Calculated properties

Ru<sub>2</sub>Al<sub>3</sub> [No. 139], disorder due to antisite defects, chemical long-range order 0.00 (1 ordered, 0 random), started with aligned moments, static atoms, averaged over all directions by PBEsol + Kubo-Greenwood (remark: not checked against measurements; the lattice partly rebuilt itself on relaxing; a cell changed shape, which a film might not allow; relaxed without spin) → residual electrical resistivity of the up-spin subband alone (initial moments taken as spin up) 420 μΩ-cm, spin-down residual resistivity (spin antiparallel to the initial moments) 420 μΩ-cm
rocksalt MgO, Pt substitutional on Mg, charge +1, spin 1/2, about D4h symmetry, nucleus: Pt with 6 O at 2.06 to 2.26 Å, part of the defect and with the most spin by r2SCAN on HSE06 geometries (remark: transition-metal guests' couplings missed their lab check; much of the isotropic part may be the PAW potential's error; the orbital term is left out, and may be large; in a test radical the isotropic part was over 25% off the all-electron value) → A<sub>iso</sub>(¹⁹⁵Pt) 95.5 MHz
gaseous Mn(SiH3)(CO)4⁺, doublet, rearranged, cation of: tetracarbonyl(silyl)manganese by ωB97X-D3(BJ) → zero-point energy E<sub>ZP</sub> 1.675 eV
amorphous InGaZnO4 (cooled at 3 K/ps), O atom (bonded to 2 Ga and 2 Zn; 3.67 Å from the defect) at interstitial H (charge +1; as a hydroxyl; nearest metals Ga at 2.4 Å, Zn at 2.5 Å, In at 2.9 Å, Zn at 3.0 Å and Ga at 3.3 Å) by HSE06 on r2SCAN geometries (remark: such values missed their lab check; a learned potential made the glass; the sign means little, as η is near 1) → ¹⁷O quadrupolar coupling constant C_Q 3.40 MHz